Computed values

MoAs2 (space group C2/m) | PBEsol | electronic density of states near the Fermi level (within about 0.2 eV): 0.351 states/eV per atom | shear modulus (VRH average): 95.56 GPa | Young's modulus (Voigt–Reuss–Hill average): 238.1 GPa | Hill-averaged Poisson ratio: 0.246 | longitudinal sound speed in the polycrystalline material: 5.882 km s⁻¹ | polycrystalline transverse sound velocity: 3.415 km s⁻¹
Zr4PdAu (space group Cmmm) | PBEsol | electronic density of states near the Fermi level (within about 0.2 eV): 0.654 states/eV per atom | shear modulus (VRH average): 42.52 GPa | Young's modulus (Voigt–Reuss–Hill average): 115.3 GPa | isotropically averaged Drude plasma energy: 3.654 eV | direction-averaged ρλ: 19.25 10⁻¹⁶ Ω m² | Hill-averaged Poisson ratio: 0.355
Bi2Te3-type In2Te3, under uniaxial strain of +1.2% in the [0001] direction | r2SCAN | electronic density of states near the Fermi level (within about 0.2 eV): 0.247 states/eV per atom
Sr3InO (space group Pm-3m), -1% biaxial strain parallel to (001) | AM05 | electronic density of states near the Fermi level (within about 0.2 eV): 0.943 states/eV per atom | strain energy: 0.727 meV/atom | average in-plane normal stress (+ tensile, − compressive): -0.434 GPa